First-principles data

Formula & Space group & Theory & Result \\
\hline
MnMo2N3 & P63/mmc & r2SCAN & density 7.96 g/cm³; cohesive energy 5.37 eV/atom; states at Fermi level 0.24 per eV per atom \\
Mn₂Ni₂IrGa₅ & P4/mmm & r2SCAN & bulk modulus 133 GPa \\